Simulation summary

Task: estimate the r²SCAN result for the (0001) facet of Zr9C8Sb2 (R-3m).
Answer: work function 4.99 eV

Task: estimate the r²SCAN result for Mn2Co4SiAs (P4/mmm).
Answer: volume 11.3 Å³/atom

Q: What does r²SCAN give for GaSi3N5 (Pm)?
A: The net magnetic moment is 0.00 μB/atom.

Task: estimate the r²SCAN+U result for Mg11V5O16 (Pm).
Answer: gain of a spin spiral over the lowest collinear order 5.7 meV per magnetic atom, twist of the spin spiral 422 ° per nm, period of the spin spiral 9 Å and angle from collinear of the spiral's nearest spins that turn 83 °

Task: estimate the r²SCAN result for BaSnRuO5 (Pmma).
Answer: volume 13.0 Å³/atom

Task: estimate the the RPA on formation and cohesion (on r²SCAN's orbitals) result for CaIn2 (Imma).
Answer: cohesive energy by the RPA 2.56 eV per atom

Q: What does r²SCAN give for Hf2Al5Ge (P-4m2)?
A: The shear modulus is 96.5 GPa and the Young's modulus is 226 GPa.

Task: estimate the r²SCAN+rVV10 result for Mn2Sc2S5 (P-4m2).
Answer: net magnetic moment 0.00 μB/atom